Simulation summary

compound  symmetry  functional  density of states N(E) averaged over approximately EF ± 0.2 eV [states/eV per atom]
CoNiCuAl3  Amm2  BLYP  0.466